Simulation summary

Calculations on HfVO4 (space group R-3m) with GGA-PBEsol yield an electronic density of states near the Fermi level (within about 0.2 eV) of 0.488 states/eV per atom, a spin polarization near E$_{F}$ of 100 % and a largest atomic spin magnetic moment of 0.903 μ_B. Calculations on a sheet of GaS with LDA yield an enthalpy of formation of -0.73 eV atom⁻¹.